{"formula": "monoclinic Ga2O3", "case": "complex of gallium-site beryllium and oxygen-site chlorine (Be_{Ga}–Cl_{O}), charge +1, spin 1/2, on the Ga site with 4 O at a mean 1.84 Å and the O site with 3 Ga at a mean 1.91 Å, about C1 symmetry, nucleus: Ga with 4 O at 1.82 to 1.94 Å, 1.94 Å from the atom with the most spin", "xc": "HSE06", "remark": "the isotropic part lacks core polarization", "⁶⁹Ga principal hyperfine coupling constant (smallest in magnitude) [MHz]": -55.9, "intermediate-magnitude principal value of the ⁶⁹Ga hyperfine tensor [MHz]": -58.0, "largest-magnitude principal value of the ⁶⁹Ga hyperfine tensor [MHz]": -59.8}
{"formula": "wurtzite GaN", "sg": "No. 186", "case": "gallium-site potassium (K_{Ga}), charge +1, spin 3/2, about Cs symmetry, nucleus: Ga with 4 N at 1.95 Å, 2.79 Å from the atom with the most spin", "xc": "HSE06", "remark": "a state with opposed spins is lower; the ground state is unsure; the isotropic part lacks core polarization", "⁶⁹Ga principal hyperfine coupling constant (smallest in magnitude) [MHz]": -3.21, "intermediate-magnitude principal value of the ⁶⁹Ga hyperfine tensor [MHz]": -3.57, "largest-magnitude principal value of the ⁶⁹Ga hyperfine tensor [MHz]": -3.60}